ωB97X-D3(BJ) run on the gas-phase protolysis Zn(C2H5)2 + CH3CH(CH3)OH → Zn(CH3CH(CH3)O)(C2H5) + C2H6 finished: Zn-O distance (new bond, first product) = 1.78 Å, Mayer bond order (MBO) of the newly formed Zn–O bond in the first product = 0.89, Hirshfeld partial charge on the Zn atom of the first product = 0.53 e, r(H–C) for the bond formed in the second product = 1.10 Å, MBO of the newly formed H–C bond in product 2 = 0.98
ωB97X-D3(BJ) run on gaseous Zn(OtBu)2, name: bis(tert-butoxo)zinc finished: r(Zn-O) (center to ligand) = 1.771 Å, θ_O-Zn-O = 175 deg
B3LYP-D4/C-PCM run on second transition state in the aqueous cleavage of the Zn-O bond of Zn(OH)(H2O)2-OZn(OH)(H2O)2 (a cluster model of an oxide of In, Ga, Zn or Sn, such as IGZO or ITO) by HF2⁻ with NH4⁺, 3 further explicit waters, etchant at 1 mol/L, its parts already together, a path on which the metal first binds the new group; at this point: Zn-O breaks finished: r(Zn–O_leaving) = 2.590 Å, imaginary frequency (absolute value) = 117 cm-1
PBE0-D3(BJ) run on gaseous Zn(dmamp)2, dmamp: 1-dimethylamino-2-methyl-2-propoxo finished: Zn-L bond length (L bound through O) = 1.862 Å, Zn-L bond length (L bound through N) = 2.185 Å, intrinsic atomic orbital partial charge on the central zinc = 1.44 e, q_Bader(Zn), central atom = 1.23 e
ωB97X-D3(BJ) run on gaseous Zn(dmae)2⁻, doublet, anion of: bis(2-dimethylaminoethoxo)zinc (remark: the ion is at best metastable) finished: r(Zn-O) (center to ligand) = 1.997 Å, r(Zn-N) (center to ligand) = 2.369 Å, θ_N-Zn-N = 159 deg, N-Zn-O bond angle (min.) = 81 deg, largest nitrogen–zinc–oxygen bond angle = 87 deg, θ_O-Zn-O = 111 deg
ωB97X-D3(BJ) run on product complex of the gas-phase ligand exchange Al(CH3CH(CH3)O)(CH3)2 + Zn(C2H5)2 → Al(C2H5)(CH3)2 + Zn(CH3CH(CH3)O)(C2H5), in the singlet electronic state finished: Zn-O bond distance (bond that forms during the reaction) = 1.96 Å, MBO of the Zn–O bond that forms in the reaction = 0.43
B3LYP-D4/C-PCM run on fourth transition state in the aqueous cleavage of the Zn-O bond of Zn(OH)(H2O)2-OGa(OH)2(H2O) (a cluster model of an oxide of In, Ga, Zn or Sn, such as IGZO or ITO) by oxalic acid, 3 further explicit waters, etchant at 1 mol/L, a path on which the metal first binds the new group; at this point: Zn-O breaks finished: r(Zn–O_leaving) = 2.750 Å, imaginary frequency (absolute value) = 89 cm-1
ωB97X-D3(BJ) run on gaseous Zn(OEt)⁻, singlet, anion of: ethoxozinc finished: d(Zn–O) = 2.003 Å
B3LYP-D4/C-PCM run on the third transition state in the aqueous cleavage of the Zn-O bond of Zn(OH)(H2O)2-OGa(OH)2(H2O) (a cluster model of an oxide of In, Ga, Zn or Sn, such as IGZO or ITO) by oxalic acid, 3 further explicit waters, etchant at 1 mol/L, a path on which the metal first binds the new group; at this point: H transfer (remark: a structure keeps a stray imaginary mode) finished: r(Zn–O_leaving) = 2.057 Å, imaginary frequency (absolute value) = 568 cm-1
B3LYP-D4/C-PCM run on second transition state in the aqueous cleavage of the Zn-O bond of Zn(OH)(H2O)2-OZn(OH)(H2O)2 (a cluster model of an oxide of In, Ga, Zn or Sn, such as IGZO or ITO) by HF with H3O⁺, 3 further explicit waters, etchant at 1 mol/L, its parts already together, a path on which the metal first binds the new group; at this point: Zn-O breaks finished: r(Zn–O_leaving) = 2.651 Å, imaginary frequency (absolute value) = 111 cm-1
B3LYP-D4/C-PCM run on the second transition state in the aqueous cleavage of the Zn-O bond of Zn(OH)(H2O)2-OIn(OH)2(H2O) (a cluster model of an oxide of In, Ga, Zn or Sn, such as IGZO or ITO) by HCl, 3 further explicit waters, etchant at 1 mol/L, its parts already together, a path on which the metal first binds the new group; at this point: Zn-O breaks finished: r(Zn–O_leaving) = 2.914 Å, imaginary frequency (absolute value) = 82 cm-1
ωB97X-D3(BJ) run on transition state of the gas-phase ligand exchange Cu(acac)2 + Zn(C2H5)2 → Cu(C2H5)(acac) + Zn(C2H5)(acac), doublet path; acac: acetylacetonate finished: distance between the Zn and O atoms of the bond being made = 2.25 Å, Mayer bond order of the forming Zn-O bond = 0.12
B3LYP-D4/C-PCM run on second transition state in the aqueous cleavage of the Zn-O bond of Zn(OH)(H2O)2-OSn(OH)3 (a cluster model of an oxide of In, Ga, Zn or Sn, such as IGZO or ITO) by HF2⁻, 3 further explicit waters, etchant at 1 mol/L, a path on which the metal first binds the new group; at this point: Zn-F forms finished: r(Zn–O_leaving) = 1.979 Å, imaginary frequency (absolute value) = 104 cm-1, internuclear distance of the nascent Zn–F bond = 2.572 Å, angle between the incoming and leaving groups at the reaction center = 85 deg